Computed values

At the r²SCAN-D4/SMD//B3LYP-D4 level, the rupture of the Si–N linkage of Si(NH₂)₃-N(SiH₃)₂, a molecular model of silicon nitride, by HF together with H₃PO₄ in aqueous medium (associative reaction path, 1 M etchant as a preformed complex, 3 added explicit waters) (remark: this method missed its lab check; probably overstates the barrier, as another protonated group would leave first; ωB97M-V's Si-N barriers are far below those from measured etch rates) shows an overall free-energy barrier ΔG‡ (25 °C, largest climb from the reactants or any earlier minimum, even an off-pathway one) of 122.0 kJ mol⁻¹ and a log10 k (Eyring, per bond, k in s⁻¹, 25 °C, 1 M preassociated etchant) of -8.6.
At the ωB97M-V/C-PCM//B3LYP-D4 level, the aqueous cleavage of the Ti-N bond of Ti(OOH)(OH)2-NHTi(OH)3 (a cluster model of titanium nitride in peroxide) by H2O2 (keeping its O-O bond) (3 further explicit waters, etchant at 1 mol/L, an alternative to the lowest path found, a path on which the metal first binds the new group) (remark: this method missed its lab check; the metal has fewer neighbors than in many solids, so may react far more easily than its film; the metal may hold too few waters; ωB97M-V's barriers on metals are below measured ones; forms with a further bridge, which can be much lower, were left out) shows a Gibbs free energy barrier at 25 °C (largest rise from the reactants or any preceding minimum) of 63.4 kJ mol⁻¹.
At the PBE0-D3(BJ)/SMD//B3LYP-D4 level, the aqueous cleavage of the Si-O bond of Si(OH)3-OSi(OH)3 (a cluster model of SiO2) by HCl (3 further explicit waters, etchant at 1 mol/L, its parts already together, associative path) (remark: this method missed its lab check) shows a Gibbs free energy barrier at 25 °C (largest rise from the reactants or any preceding minimum) of 92.5 kJ mol⁻¹ and a log10 k (Eyring, per bond, k in s⁻¹, 25 °C, 1 M preassociated etchant) of -3.4.
According to LC-ωPBE-D3(BJ)/SMD//B3LYP-D4, the aqueous reaction in which H₂O₂ oxidizes the germanium cluster model Ge(GeH₃)₂F-H at its Ge–H bond (microsolvated by 3 additional H2O, c(etchant) = 1 mol/L, oxidation in multiple steps) (remark: this method missed its lab check; ωB97M-V's barriers for Ge and SiGe are far above those from measured etch rates) has a Gibbs free energy barrier at 25 °C (largest rise from the reactants or any preceding minimum) of 164.3 kJ mol⁻¹ and a lg(k/s⁻¹) per bond from Eyring theory at 25 °C and c(etchant) = 1 mol/L of -16.0.
At the PBE0-D3(BJ)/SMD//B3LYP-D4 level, the aqueous cleavage of the Si-N bond of Si(NH2)2F-NH2 (a cluster model of silicon nitride) by HF with H3O⁺ (3 further explicit waters, etchant at 1 mol/L, its parts already together, associative path) (remark: this method missed its lab check; a lower path may exist; ωB97M-V's Si-N barriers are far below those from measured etch rates) shows a Gibbs free energy barrier at 25 °C (largest rise from the reactants or any preceding minimum) of 57.0 kJ mol⁻¹ and a log10 k (Eyring, per bond, k in s⁻¹, 25 °C, 1 M preassociated etchant) of 2.8.
According to ωB97M-V/C-PCM//B3LYP-D4, Ga–P bond cleavage in Ga(OH)₂(H₂O)-PH₂ (a cluster model of GaP) by HF in aqueous solution (6 additional explicit H₂O, etchant at 1 mol L⁻¹, path starting with binding of the new group at the metal center) (remark: this method missed its lab check; the metal has fewer neighbors than in many solids, so may react far more easily than its film; the metal may hold too few waters; ωB97M-V's barriers on metals are below measured ones) has a Gibbs free energy barrier at 25 °C (largest rise from the reactants or any preceding minimum) of 77.3 kJ mol⁻¹ and a lg(k/s⁻¹) per bond from Eyring theory at 25 °C and c(etchant) = 1 mol/L of -0.7.
At the LC-ωPBE-D3(BJ)/SMD//B3LYP-D4 level, the aqueous cleavage of the Si-O bond of Si(OH)3-OAl(OH)2(H2O) (a cluster model of a silicate of Al) by H3PO4 (3 further explicit waters, etchant at 1 mol/L, associative path) (remark: this method missed its lab check; the metal has fewer neighbors than in many solids, so may react far more easily than its film; the metal may hold too few waters; forms with a further bridge, which can be much lower, were left out) shows a Gibbs free energy barrier at 25 °C (largest rise from the reactants or any preceding minimum) of 52.3 kJ mol⁻¹ and a lg(k/s⁻¹) per bond from Eyring theory at 25 °C and c(etchant) = 1 mol/L of 3.6.
At the ωB97M-V/C-PCM//B3LYP-D4 level, the aqueous cleavage of the Si-O bond of Si(OH)2F-OSi(OH)3 (a cluster model of SiO2) by water (helped by H3PO4) (3 further explicit waters, etchant at 1 mol/L, an alternative to the lowest path found, associative path) (remark: this method missed its lab check) shows a Gibbs free energy barrier at 25 °C (largest rise from the reactants or any preceding minimum) of 71.6 kJ mol⁻¹.
According to r²SCAN-D4/SMD//B3LYP-D4, the aqueous-phase oxidation of SiH₂(GeH₃)-GeH₃ (a model cluster for SiGe) with H₂SO₅ at the Si-Ge bond (3 extra explicit H2O, preassociated etchant at 1 mol/L, concerted oxidation) (remark: this method missed its lab check; ωB97M-V's barriers for Ge and SiGe are far above those from measured etch rates) has a Gibbs free energy barrier at 25 °C (largest rise from the reactants or any preceding minimum) of 82.9 kJ mol⁻¹ and a log10 k (Eyring, per bond, k in s⁻¹, 25 °C, 1 M preassociated etchant) of -1.7.
At the ωB97M-V/SMD//B3LYP-D4 level, the oxidation of the Si-Ge bond in the SiGe cluster model SiF₃-GeH₃ by aqueous peracetic acid (explicit solvation by 3 extra H2O, etchant conc. 1 M, nonconcerted oxidation, alternate mechanism to the lowest found) (remark: this method missed its lab check; ωB97M-V's barriers for Ge and SiGe are far above those from measured etch rates) shows a Gibbs free energy barrier at 25 °C (largest rise from the reactants or any preceding minimum) of 51.6 kJ mol⁻¹.
According to LC-ωPBE-D3(BJ)/SMD//B3LYP-D4, the aqueous cleavage of the Si-Si bond of Si(SiH3)2(OH)-SiH3 (a cluster model of silicon) by water (6 further explicit waters, in pure water, an alternative to the lowest path found, associative path) (remark: this method missed its lab check) has a Gibbs free energy barrier at 25 °C (largest rise from the reactants or any preceding minimum) of 117.4 kJ mol⁻¹.
At the ωB97M-V/SMD//B3LYP-D4 level, NH₃-promoted Si–N hydrolysis of the silicon nitride model cluster Si(NH₂)₂F-NHSiH₃ in water (explicit solvation by 3 further H2O, 1 mol dm⁻³ etchant, associative mechanism as an alternative to the lowest route found) (remark: this method missed its lab check; ωB97M-V's Si-N barriers are far below those from measured etch rates) shows a Gibbs free energy barrier at 25 °C (largest rise from the reactants or any preceding minimum) of 62.5 kJ mol⁻¹.